Simulation summary

Calculations on tetragonal (P42/nmc) ZrO2 with Y on 3.12% of the cation sites and Cl on 1.56% of the anion sites (stress-free, one quasi-random Zr31YO63Cl cell) with r2SCAN+rVV10 yield a Cl effective coordination number of 3.5 and an average bond distance of Cl to its bonded neighbors of 2.531 Å.